Simulation summary

Formula; Symmetry; Case; Functional; Remark; Result
hexagonal Nb2V3Al; P63/mmc, No. 194; -; HSE06; doubtful: it includes the strain energy of another functional's geometry; ΔHf -0.18 eV/atom
monoclinic CaCuIn4; P21/m, No. 11; neutral indium antisite on the copper site, 24-atom host supercell, chemical potentials taken from the elemental phases; r2SCAN; -; formation enthalpy 0.94 eV
Y2CuAl3; P63/mmc; (10-10) surface, 14.3 Å film; r2SCAN; -; work function Φ 3.16 eV
monoclinic WAlO4; C2/m, No. 12; iron-on-aluminum substitution, 1 out of 8; PBEsol+SOC; -; "total spin magnetic moment of the cell 1.008 μB; maximum site-projected spin moment 1.009 μB; magnitude of the largest atomic orbital magnetic moment 0.127 μB"
TiAg4; Immm; -; r2SCAN; -; "ρ_calc 9.381 g/cc; mean distance to the closest neighbouring atom 2.838 Å; mean Ti–neighbor distance (12 nearest neighbors) 2.874 Å"
monoclinic Hf2S3Se; Pm, No. 6; nanosheet, 1L; LDA; -; valence band maximum below the vacuum level 6.17 eV
tetragonal SiSn (001) surface; P4322, No. 95; 4.5 Å film with H-terminated surfaces; vdW-DF-cx; -; CBM depth below vacuum 3.06 eV
rhombohedral CrRuFeGe; R3m, No. 160; neutral iron antisite on the chromium site, 32-atom host supercell, chemical potentials taken from the elemental phases; PBEsol; -; formation enthalpy 0.09 eV
tetragonal Cd2SSe (110) surface; I41/amd, No. 141; film 3.9 angstroms in thickness; r2SCAN+SOC; -; calculated Eg (direct) 1.368 eV
cubic NiSb2 (001) surface; Pa-3, No. 205; film 12.4 angstroms in thickness; HSE12s; -; calculated energy band gap 0.00 eV
AlBN2; P-4m2; (100) surface, 7.0 Å film; HSE12s; -; valence band maximum below the vacuum level 6.45 eV
A15 Nb3Si; Pm-3n, No. 223; cobalt-on-niobium substitution, 1 out of 24; SCAN+rVV10; -; substitutional energy 0.24 eV